Simulation summary

* TaMo2 (space group Cmcm): r²SCAN N(E_F) with SOC 0.41 per eV per atom